Calculated properties

| Crystal | Space group | Case | Functional | Near-Fermi-level density of states (DOS, window half-width ≈ 0.2 eV) [states/eV per atom] | Spin polarization near EF [%] | Largest on-site spin moment [μ_B] |
|---|---|---|---|---|---|---|
| Co3GeMn2 | P-3m1, #164 | at 6 GPa | r²SCAN+rVV10 | 0.331 | 86.11 | 3.139 |